Simulation summary

crystal	symmetry	method	remark	net magnetic moment [μB/atom]
alpha-PbO2-type tin dioxide	Pbcn, orthorhombic	r²SCAN+rVV10	-	0.0
InMg2Li	Fm-3m, cubic	r2SCAN	-	0.0
ScKSeS	R3m, rhombohedral	r²SCAN+rVV10	-	0.0
SnIn3NiLa	Cmcm, orthorhombic	r2SCAN	-	0.0
Na2PoTe	Cmcm, orthorhombic	r²SCAN+rVV10	-	0.0
Pt2ZrSn	P63/mmc	r2SCAN	-	0.0
AlBiTeO6	P6_322, hexagonal	HSE06	-	0.0
Y2CI2	P-3m1	r²SCAN+D4	-	0.0
Pt2Be3Se5	I-4m2, tetragonal	r2SCAN	-	0.0
Li2SiN2	P4_2/nmc, tetragonal	r²SCAN+rVV10	-	0.0
WTlRbO4	C2/c, monoclinic	r2SCAN	-	0.0
Pd2BaSb2	I4/mmm, tetragonal	r²SCAN+rVV10	-	0.0
MgHCl	P4/nmm, tetragonal	r2SCAN	-	0.0
MoLi4O5	I4, tetragonal	r²SCAN+rVV10	-	0.0
ZnCdLi	Pnma, orthorhombic	r2SCAN	-	0.0
CdErCsTe3	Cmcm, orthorhombic	r2SCAN	4f moments left out	0.0
NiScSi2	Cmcm, orthorhombic	r2SCAN	-	0.0
HfAgTlTe3	Cmcm, orthorhombic	r2SCAN	-	0.0
InGe2SCl	P3m1, trigonal	vdW-DF3-opt2	-	0.0
Mo2ScC3	P6_3/mmc, hexagonal	r2SCAN	-	0.0
GaAg3	Pmmn, orthorhombic	r2SCAN	-	0.0
LuTeCl	Pmmn, orthorhombic	r²SCAN+D4	-	0.0
SnMoO4	P213	r²SCAN+rVV10	-	0.0
BGGS (BaGa2GeS6)	P1, triclinic	r²SCAN+rVV10	-	0.0